[HSE06] c-indium(III) oxide, defect pair of a substitutional nitrogen impurity at the oxygen site and a substitutional nitrogen impurity at the oxygen site, charge +3, spin 1/2, about C1 symmetry, nucleus: In with 5 O at 2.09 to 2.20 Å and 1 N at 2.45 Å, 3.25 Å from the atom with the most spin (remark: the isotropic part lacks core polarization): ¹¹⁵In isotropic hyperfine constant = 151 MHz, axial hyperfine parameter b for indium-115 (with A∥ = a + 2b) = 17.0 MHz
[r²SCAN on HSE06 geometries] InGaZnO4 in P2/m, interstitial O, Ga and Zn ordered in rows, charge +1, spin 1/2, about Cs symmetry, nucleus: In with 6 O at 2.09 to 2.27 Å, 2.99 Å from the atom with the most spin, mean of 2 alike (remark: the state is in doubt; the isotropic part lacks core polarization): ¹¹⁵In isotropic hyperfine constant = -80.0 MHz, axial hyperfine parameter b for indium-115 (with A∥ = a + 2b) = 5.69 MHz